r2SCAN predicts that tetragonal Ti6NiRh (I4/mmm, No. 139) has a bulk elastic modulus of 144 GPa.
r2SCAN gives Rh4Zn5Ge (C2/m) a bulk elastic modulus of 170 GPa.
r2SCAN+rVV10 gives monoclinic ZrTaTe4 (C2/m, No. 12) a bulk elastic modulus of 31 GPa.
r2SCAN+U+rVV10 gives FeNF2 (C2/m) a bulk elastic modulus of 19 GPa.
r2SCAN gives SrY2Si3O10 (P-1) a bulk elastic modulus of 98 GPa.
r2SCAN predicts that tetragonal Mg6ZnIn (P4/mmm, No. 123) has a bulk elastic modulus of 45 GPa.
r2SCAN predicts that monoclinic K3NaMo2O8 (C2/c, No. 15) has a bulk elastic modulus of 31 GPa.
r2SCAN+rVV10 gives La4PTeS2 (P2/m) a bulk elastic modulus of 76 GPa.
r2SCAN gives trigonal Ba2SrO3 (P-3m1, No. 164) a bulk elastic modulus of 80 GPa.
r2SCAN+rVV10 gives Y4SbAsTe2 (P2/m) a bulk elastic modulus of 70 GPa.
r2SCAN+rVV10 gives tetragonal RbPrTe4 (P4/nbm, No. 125) a bulk elastic modulus of 29 GPa.
r2SCAN predicts that hexagonal Zr3Al3C5 (P63/mmc, No. 194) has a bulk elastic modulus of 206 GPa. Experimentally, it has a bulk modulus of 202 GPa (ceramic).